r2SCAN+rVV10 predicts that Al2CaH16N8 in Pc has an E_hull of 6 meV atom⁻¹, a cohesive energy Ec of 3.81 eV atom⁻¹ and a theoretical density of 1.56 g/cm^3.
r²SCAN gives Ga4Sc4Y5 in I4/m a DOS at the Fermi level of 0.72 per eV per atom.
r2SCAN+rVV10 gives OsBrCl4 in P-1 a theoretical VBM–CBM gap of 0.8 eV.
r2SCAN+rVV10 gives AsBi3Ca6 in P2_1/c an average volume per atom of 34 Å3/atom.
r²SCAN predicts that Cr3Si2V3 in R32 has a theoretical VBM–CBM gap of 0.0 eV.
r²SCAN gives As4Ba2Cu3Mg in P-4m2 an unscreened Drude ħω_p of 4.02 eV, a lowest principal unscreened plasma frequency of 0.80 eV, a lowest volume plasmon energy Ep of 12.65 eV, a solar-weighted absorptance of an optically thick sample of 57 %, a VLT (10 nm film) of 41 % and a width of the energy range where the principal components of Re ε differ in sign of 0.81 eV.
r2SCAN+rVV10 gives C13H7ClN2O2 in P-1 an E_hull of 290 meV atom⁻¹, a cohesive energy Ec of 5.46 eV atom⁻¹ and a theoretical density of 1.65 g/cm^3.
r2SCAN+rVV10 predicts that Ba2ScMg2Bi4 in C2/m has an electric field gradient (EFG) Vzz at barium nuclei of 1.27 ×10²¹ V/m², a quadrupole asymmetry parameter for barium of 0.91, a magnitude of CQ(Ba) of 7.26 MHz, a highest Ba NQR frequency of 4.11 MHz, an electric field gradient (EFG) Vzz at scandium nuclei of -1.37 ×10²¹ V/m² and a quadrupole asymmetry parameter for scandium of 0.61.
r²SCAN predicts that GaGe2Nb5 in I4/mcm has a DOS at the Fermi level of 0.27 per eV per atom.
r²SCAN gives As6Ca10O24S in P-3 a density of states effective mass for electrons of 0.47 m0, a conduction band effective density of states Nc at 300 K of 8.1e+18 cm^-3, an energy difference between the first and second conduction bands of 1.33 eV, an effective mass (holes) of 23 m0, a hole DOS mass mdh of 18 m0 and an effective density of states at the valence band edge at 300 K of 2e+21 cm^-3.
r2SCAN+rVV10 predicts that Br5Cs2HgK in Cmc2_1 has an average partial charge on cesium by Bader partitioning of 0.84 e, an average partial charge on potassium by Bader partitioning of 0.84 e, an average partial charge on mercury by Bader partitioning of 0.73 e and an average partial charge on bromine by Bader partitioning of -0.65 e.
r2SCAN+rVV10 gives Ag2AtF·H2O in P21 a CBM effective mass of 0.20 m0.
r2SCAN+rVV10 gives Ba2S2Se2Si in P2_1/m a single-crystal elastic constant C46 of -2.0 GPa.
r2SCAN+rVV10 predicts that K4Ce3AcSe8 in R-3m has a shortest Ce–Se bond length of 3.00 Å, a shortest Ac–Se bond length of 3.09 Å and a shortest K–Se bond length of 3.27 Å.
r²SCAN predicts that CrCuS4Tl2 in Fddd has a Cu atomic magnetic moment μ(Cu) of -0.07 Bohr magnetons, a Cr atomic magnetic moment μ(Cr) of 1.24 Bohr magnetons and a S atomic magnetic moment μ(S) of -0.06 Bohr magnetons.
r²SCAN gives Ag8Si in I4/mmm a real permittivity ε′ at 633 nm of -17 and an optical dielectric constant (imaginary part, 633 nm) of 8.8.